Crystal	Case	Theory	Remark	Areal density of Sc(film)–W(electrode) contacts [per nm²]	Shortest Sc(film)–W(electrode) distance [Å]	avg. contact length, film Sc to electrode W [Å]
wurtzite Al₀.₆₇Sc₀.₃₃N(0001) film sandwiched between two W(110) electrodes under short-circuit boundary conditions	8 cation planes thick, ordered alloy with zigzag chains of the rarer cation, bcc W strained to fit the film, abrupt single-domain model, with 1/3 N removed for each outermost cation at its top interface, polarized away from the top interface, at the interface that the polarization points toward	r2SCAN+rVV10	not checked against measurements	16.9	2.80	3.48